- Mn$_3$HgSeTe$_3$ in P3m1: HSE06 (remark: not the ground state) calculated band gap 0.94 eV
- Cs2SnTeO6 in R3: r2SCAN volume 19.8 Å³/atom